Compound	Space group	System	Theory	Remark	Result
Mo5Si3	I4/mcm	Si on Mo's site paired with one Mo vacancy	r²SCAN + transition-state theory with r²SCAN vibrations	this method missed its lab check on diffusion in compounds	log10 Dd ∥ c (defect diffusivity in cm²/s, T = 300 °C) -23.9
OH adsorbed on silicon (100)-(2×1) with one NH2 and one H on every dimer, the NH2 groups lined up on the same side of the row	-	adsorbed as the whole molecule, 0.85 per square nanometre	HSE06-D3//r²SCAN+rVV10	not checked against measurements; a bond of the surface opens	energy of adsorption, negative when adsorption is favorable -2.86 eV
amorphous indium-zinc oxide (1:3 In:Zn)	-	O vacancy (charge +1; the missing O was bonded to 1 In and 3 Zn; nearest metals Zn at 1.9 Å, Zn at 2.0 Å, Zn at 2.4 Å, In at 2.6 Å and Zn at 3.1 Å)	DFT-HSE06	not checked against measurements; a learned potential made the glass; it may ionize in a larger cell	Eq − ½(E_(q−1) + E_(q+1)) (> 0: charge state q never stable) 0.43 eV
amorphous InGaZnO4 (a-InGaZnO4)	-	Zn atom (bonded to 3 O; to 4 O without the defect; 2.67 Å from the defect) at an O vacancy holding two H (charge +2; as one H on metal and a hydroxyl; the missing O was bonded to 2 In and 1 Zn; nearest metals In at 2.0 Å, In at 2.3 Å, Zn at 2.7 Å, Ga at 3.4 Å and Ga at 3.6 Å)	HSE06 on r²SCAN geometries	such values missed their lab check; a learned potential made the glass; the structure isn't a minimum in HSE06	⁶⁷Zn quadrupolar coupling constant C_Q 51.9 MHz
N on O's site in amorphous In-Ga-Zn oxide (In:Ga:Zn = 3:2:1)	-	at an O site originally bonded to In at 2.08 Å, In at 2.13 Å, In at 2.27 Å	HISS	a learned potential made the glass; not checked against measurements, and a related check on crystals missed; a single hole may be bound too weakly; one site in one model	E_CBM - E(+/0) 0.92 eV; E_CBM - E(0/−) 1.21 eV; E(+/0) - E_VBM 2.40 eV; E(0/−) - E_VBM 2.11 eV
Zn and Ti co-doped wurtzite Al0.75Sc0.25N (8.33% and 8.33% of cation sites, respectively)	-	zero stress, single Al28Sc12Ti4Zn4N48 SQS, monodomain state	DFT-r2SCAN	not checked against measurements	elastic tensor component C11 306 GPa; elastic tensor component C12 144 GPa; elastic tensor component C13 129 GPa; elastic tensor component C33 222 GPa; elastic tensor component C44 96 GPa
(0001)-oriented wurtzite-phase ZnO, surface-hydroxylated to 5.6 bridging OH groups/nm²	-	Cl atom (in Cl3Si; bonded to Si; one of 3 alike) of reacted SiCl4 (split into Cl3Si (on O) and Cl (on Zn)), coverage = 0.92/nm2	r²SCAN ΔSCF on r²SCAN+rVV10 geometries	its lab check passed, but had no case like this; the slab has an unscreened polarization field; the slab's own field lowers the top's lines by roughly 0.2 eV against the substrate's; other products may be lower	Cl 2p3/2 BE (vs. E_vac of the adsorbate-free surface, one-point calibration to experiment) 203.59 eV
W(NtBu)2(NMe2)2 adsorbed on TiN(111), with a full layer of O in the places of the next N	-	coverage 0.68 per nm², intact	r²SCAN+rVV10	not checked against measurements; an idealized termination; a bond of the surface opens	energy of adsorption, negative when adsorption is favorable -1.82 eV